DFT results

LaWBO6 (space group P21) was studied in DFT-HSE06, where its theoretical least direct gap equals 5.79 eV.
Within DFT-r2SCAN, trigonal Ti8Tl4CN3 (space group P-3m1, No. 164) is found to have an energy of formation of -0.98 eV per atom.
high-temperature clinoenstatite (MgSiO3) (space group C2/c, No. 15) (temperature: 300) was studied in DFT-HSE06, where its lattice thermal conductivity in its best direction at 300 K by the Boltzmann equation in HSE06 equals 10.88 W/(m K), its mean lattice thermal conductivity with one isotope of each element at 300 K by the Boltzmann equation in HSE06 equals 7.55 W/(m K), its share of the heat-carrying phonons' scattering that is by four-phonon collisions at 300 K by the Boltzmann equation in HSE06 equals 8.8 %, its free path beyond which half of the heat is carried at 300 K by the Boltzmann equation in HSE06 equals 31.8 nm, its lattice thermal conductivity along a at 300 K by the Boltzmann equation in HSE06 equals 6.08 W/(m K) and its lattice thermal conductivity along b at 300 K by the Boltzmann equation in HSE06 equals 5.54 W/(m K). As measured, MgSiO3 (enstatite, Pbca) has a thermal conductivity of 4.47 W/(m K) (293 K).
Within r²SCAN+rVV10, orthorhombic K2GdCl5 (space group Pnma, No. 62) is found to have a bulk modulus of 25 GPa.
Within DFT-HSE06, monoclinic Na3HfNbSi3O12 (space group Cc, No. 9) is found to have an energy of formation of -2.81 eV per atom.
Sr2La2MgTi3O12 (space group P1) was studied in DFT-r2SCAN, where its lattice thermal conductivity along a at 300 K by the Boltzmann equation in r2SCAN equals 2.58 W/(m K), its lattice thermal conductivity along b at 300 K by the Boltzmann equation in r2SCAN equals 2.48 W/(m K), its lattice thermal conductivity along c at 300 K by the Boltzmann equation in r2SCAN equals 2.19 W/(m K), its free path beyond which half of the heat is carried at 300 K by the Boltzmann equation in r2SCAN equals 5.7 nm, its mean lattice thermal conductivity with one isotope of each element at 300 K by the Boltzmann equation in r2SCAN equals 2.42 W/(m K) and its share of the heat-carrying phonons' scattering that is by four-phonon collisions at 300 K by the Boltzmann equation in r2SCAN equals 11.7 %.
tetragonal HfSiTe (space group P4/nmm, No. 129) was studied in optB86b-vdW, where its energy of formation equals -0.72 eV per atom.
hexagonal AgNbS2 (space group P63mc, No. 186) was studied in r²SCAN+rVV10 with the gap of HSE06, with independent particles, where its film's extinction coefficient k at 365 nm equals 1.23 and its film's refractive index n at 365 nm equals 3.31.